When RuSi (ruthenium monosilicide) in Pm-3m (strained along the (100) plane normal, no lateral cell relaxation) is calculated with r2SCAN (remark: run without spin, though a magnetic state lies lower at the highest stress; past the first instability in r2SCAN), the in-plane normal stress (along [010], at the highest stress, positive in tension) is 29.9 GPa, the in-plane normal stress (perpendicular to [010] in the plane, at the highest stress, positive in tension) is 29.9 GPa, the shortest Ru-Ru distance (among the unstrained crystal's neighbours, at the highest stress) is 2.91 Å, the longest Ru-Ru distance (among the unstrained crystal's neighbours, at the highest stress) is 4.14 Å, the shortest Si-Si distance (among the unstrained crystal's neighbours, at the highest stress) is 2.91 Å and the longest Si-Si distance (among the unstrained crystal's neighbours, at the highest stress) is 4.14 Å.